Simulation summary

Crystal; Space group; System; Theory; Mean transverse strain [%]
Ag10HfTi; I4/mmm, tetragonal; +1% uniaxial strain along [001]; r2SCAN meta-GGA; -0.425